Simulation summary

| Crystal | Symmetry | Functional | Result | lab value |
|---|---|---|---|---|
| rhombohedral BaIn₂As₂O₇ | R32 | r2SCAN | electron mass m* in the basal (ab) plane 1.6 mₑ; electron effective mass along [001] 1.1 mₑ | - |
| orthorhombic KOH (potassium hydroxide) | Cmc2₁ | r2SCAN shifted to the HSE06 gap | na(589 nm) 1.53; refractive index n along [010] at λ = 589 nm 1.56; index of refraction for c-polarized light (589 nm) 1.55 | KOH (P21/m): refractive index 1.492 (at 589 nm, middle principal value) |
| hexagonal CsLuTe₂ | P6₃/mmc | r2SCAN+rVV10 | E_form -1.58 eV/atom | - |
| monoclinic PdV₃O₉ | C2/c | r2SCAN | electron density-of-states effective mass 1.5 mₑ; 300 K effective density of conduction-band states NC 4.7e+19 cm⁻³; energy separation to the next conduction band of the same spin 0.06 eV; hole mass 4.0 mₑ; hole density-of-states effective mass 3.9 mₑ; effective density of states in the valence band at 300 K 1.9e+20 cm⁻³ | - |